MgGe₂ (P6/mmm)
functional: LDA
electronic DOS in a window of about ±0.2 eV centered on the Fermi energy: 0.406 states/eV per atom
Fermi-surface average of vF: 11.20 10⁵ m/s
total-energy difference E − E_R3̄m: 80.41 meV atom⁻¹